Within transition-state theory on HSE06-D3(BJ)//r²SCAN+rVV10, the reaction Ru(dmbd)(CO)3 → Ru(dmbd)(CO)2* + CO (Ru(dmbd)(CO)3 = tricarbonyl(2,3-dimethylbutadiene)ruthenium) on amorphous Ta2O5 with 4.7 OH/nm² (1.27 nm² surface unit cell, gas-phase pressure of 10 Pa) (remark: not checked against measurements; one patch of a glass that a learned potential made; other bonds change too; the slab has a lower form) is found to have a k_B T² d ln k_des/dT for the gaseous product at 250 °C of 0.20 eV and a log10 of the first-order rate constant for desorption of the gaseous product in s⁻¹ at 250 °C of 12.2. the α-PbO2 phase of TiO2 with 2 aluminum in place of titanium and 1 oxygen vacancy per 16 formula units (stress-free P1 structure, one SQS configuration) was studied in r²SCAN+rVV10 (remark: not checked against measurements; the α-PbO2-type cell's phonons weren't tested), where its lattice constant along the shortest axis equals 4.517 Å, its intermediate lattice parameter equals 4.882 Å, its longest unit-cell edge equals 5.465 Å, its volume per f.u. equals 30.12 Å^3 and its maximum atomic displacement from ideal positions equals 0.36 Å.